Calculated properties

| Crystal | Symmetry | Case | Method | Calculated minimum vertical band gap [eV] |
|---|---|---|---|---|
| Li8SrCaB4O12 | P2/m | +1.5% shear strain between [001] and [010] | PBE | 4.588 |